DFT results

Within HSE06, cobalt-site indium in Co2ZrSi2 [No. 139] (1 in 10) is found to have an electronic DOS in a window of about ±0.4 eV centered on the Fermi energy of 0.350 states/eV per atom.
Sn6S2SeTe3 [No. 12] was studied in LDA, where its computed energy gap equals 0.00 eV.
A neutral copper interstitial in K2TiWN4 [No. 82] (40-atom cell) was studied in HSE06, where its computed widest gap in the density of states around EF equals 2.897 eV and its computed energy separation between the highest filled and lowest empty states equals 0.000 eV.
A neutral H interstitial in Ba3Se2Po [P-3m1] (24-atom cell) was studied in HSE06+SOC (remark: doubtful: the run may have ended in a false, metastable or unconverged electronic or spin state), where its computed widest gap in the density of states around EF equals 0.665 eV, its computed energy separation between the highest filled and lowest empty states equals 0.000 eV, its total spin magnetic moment of the cell equals 0.477 Bohr magnetons and its highest atom-resolved orbital moment mL in absolute value equals 0.011 Bohr magnetons.
Within HSE12, a (100) film of Tc2P3 (about 10 Å thick) is found to have an electron work function of 5.16 eV.
Within LDA, Zr substituting for Ru in RuO2 [P42/mnm] (25% Zr) is found to have an electronic DOS in a window of about ±0.4 eV centered on the Fermi energy of 0.658 states/eV per atom.
Within PBEsol, tin-site aluminum in La9ScSn2 [No. 123] (1 in 4) is found to have a substitution energy E_sub of 1.28 eV.
Vanadium-site titanium in VWRh6 [No. 187] (1 in 6) was studied in r2SCAN, where its substitution energy E_sub equals -1.10 eV.
Cd8Se7Te [Pm] was studied in r2SCAN, where its computed widest gap in the density of states around EF equals 1.040 eV and its computed energy separation between the highest filled and lowest empty states equals 1.040 eV.
A neutral magnesium-on-indium antisite defect in MgIn2 [No. 139] (27-atom cell, Mg-rich) was studied in PET-OMat-S (machine-learned potential), where its energy of formation equals -0.16 eV.
Within HSE06, Rb2CaZn2S4 [No. 12] is found to have a Hill shear modulus of 18.29 GPa, an E_Hill of 45.75 GPa, a Poisson's ratio νH in the Hill approximation of 0.251, a polycrystalline P-wave velocity of 4.017 km/s, a transverse elastic wave velocity in the polycrystal of 2.318 km/s and a Debye temperature from elastic constants of 260.4 K.
Ru2CoNiAl4 [No. 123] was studied in HSE12s, where its electronic DOS in a window of about ±0.4 eV centered on the Fermi energy equals 0.184 states/eV per atom.
TaV4S8 [No. 12] was studied in PBEsol (remark: doubtful: it relaxed to a cell whose proportions differ from the given one's by over 8%), where its ΔHf equals -1.03 eV per atom.
The (11-20) surface of Au4In2Sb [R-3m] (9.0 Å film) was studied in HSE12 (remark: doubtful: it includes the strain energy of another functional's geometry), where its specific surface energy equals 0.48 J m-2.
TiSn2S2Se4 [No. 12] was studied in HSE06+D3(BJ), where its computed energy gap equals 0.56 eV.
Within r2SCAN, Ti2Ta5(100) surface [No. 139] (6.5 Å film) (remark: doubtful: the cells may differ in a second way, such as a distortion that only some of them made, so their differences needn't come from the stated change) is found to have a specific surface energy of 2.47 J m-2.